First-principles data

- an O vacancy near the interface of amorphous Al2O3 on amorphous In3GaZn2O8, 6.7 Å into the amorphous In3GaZn2O8 from interface 2, at a site bonded to 4 In, Fermi level at the VBM of amorphous In3GaZn2O8, against O2 molecules: DFT-HSE06 (remark: one site in one model; the defect moves or rebonds away from this site; not converged with the cell's size; a lower structure may be missing; not checked against measurements) ΔH_f (q = +2) -3.18 eV
- bare (110) face of tungsten, reaction C6H6N* + H2O → aniline + OH* at a full inhibitor layer of aniline (bound by aniline → C6H6N* + ½ H2; 2.0 per nm²), 1.48 nm² cell: r2SCAN+rVV10 (remark: this method missed its lab check on layers' densities and losses; a higher saddle may lie on the way; the saddle covers only part of the step; the top comes before the co-reactant splits) E_TS relative to the separated reactants -0.10 eV
- AlN, H_i–Va_N complex, charge +1, spin 1/2, about C1 symmetry, nucleus: N with 4 Al at 1.86 to 1.89 Å, 1.86 Å from the atom with the most spin, mean of 2 alike: PBEsol on HSE06 geometries (remark: this charge is never the stable one; the sign means little, as η is near 1) ¹⁴N NQCC 0.20 MHz
- amorphous In-Zn oxide (In:Zn = 1:2), In atom (bonded to 5 O; 2.27 Å from the defect) at an O vacancy (charge +2; the missing O was bonded to 1 In and 3 Zn; nearest metals In at 2.3 Å, Zn at 2.4 Å, Zn at 2.5 Å, Zn at 2.7 Å and Zn at 3.3 Å): DFT-r2SCAN (remark: not checked against measurements; a learned potential made the glass; without the cell's charged background, about 0.2 eV higher per unit of positive charge; with the core hole its sign may differ) In 1s binding energy shift in the initial-state approximation, relative to the In mean in the pristine film 0.15 eV, In 1s BE shift (initial state only, same atom, defective minus pristine) 0.04 eV
- reaction MoOF2(g) + e⁻ → MoOF(g) + F⁻(g): r2SCAN-D4//ωB97X-D3(BJ) (remark: not checked against measurements) thermochemical threshold at 0 K 2.32 eV
- amorphous oxide with a metal composition of In:Ga:Zn = 1:3:2, O atom (neighbours Ga at 1.83 Å (which has 3 O), Ga at 1.94 Å (4 O), Zn at 2.07 Å (4 O); 1.97 Å from the defect) at an O vacancy holding one H (charge +1; as H on metal; the missing O was bonded to 3 Ga; nearest metals Ga at 1.7 Å, Ga at 1.9 Å, Ga at 2.0 Å, Zn at 3.5 Å and Zn at 3.5 Å): HSE06 ΔSCF on r2SCAN geometries (remark: not checked against measurements; a learned potential made the glass; without the cell's charged background, about 0.2 eV higher per unit of positive charge) ΔBE(O 1s) relative to the O mean in the defect-free film 0.19 eV
- CHCCC(ads) → CHC(ads) + C2(ads) on Al3Ta(110) with Al termination: rev-vdW-DF2 breaking C–C bond length in the transition state 2.22 Å, TS imaginary mode frequency with a frozen slab (absolute value) 257 cm^-1, ZPE correction to the forward barrier -0.08 eV
- SiH2OCH3 adspecies on the Si termination of TaSi2(10-12): r2SCAN+rVV10//rev-vdW-DF2 (remark: the same calculation in rev-vdW-DF2 missed its lab check; the surface itself rearranges) reaction energy of formation from gaseous CH4, H2O, SiH4 and H2 -0.86 eV
- CaF2 (Fm-3m), Ti_i defect: DFT-HSE06 (remark: a lower state may be missing; less sure for a partly filled d or f shell; the host's gap may be too narrow; this method missed its lab check) double donor level (2+/1+) above E_v 7.84 eV, double donor level (2+/1+) below E_c 1.61 eV, donor level (1+/0) above E_v 8.94 eV, donor level (1+/0) below E_c 0.50 eV
- V_O with added H near the a-Al2O3/a-SiO2 interface, 0.6 Å into the amorphous Al2O3 from interface 1: DFT-HSE06 (remark: one site in one model; the passivant doesn't stay bonded at the defect; its depth differs with its charge) total spin magnetisation in charge state +3 0.00 μB, shortest bond length of the H atom, to O, charge state +3 0.978 Å, net atomic charge on the H atom from IAO population analysis, charge state +3 0.41 e
- gas-phase DEA channel W(N2) + e⁻ → W⁻ + N2: CCSD(T)//ωB97X-D3(BJ) (remark: not checked against measurements; includes a large, rough spin-orbit shift; a ground state's spin is unsure) thermochemical threshold at 0 K -0.55 eV
- bare monoclinic HfO2(001), surface Hf atom (bonded to 6 O, and to O of the adsorbate; 1.1 Å below the adsorbate-free surface's top heavy atom) beside intact adsorbed MeOH, coverage 0.95 per nm²: PBEsol ΔSCF on r2SCAN+rVV10 geometries (remark: its lab check passed, but had no case like this; the surface is metastable, as it has a lower form; its calibration, in a metal, may not carry over; at best metastable, as a reacted form is lower; less sure for a transition metal in a compound) binding energy E_b of the hafnium 4f7/2 level with respect to the vacuum level of the surface without adsorbates (calibrated to one measured line) 21.87 eV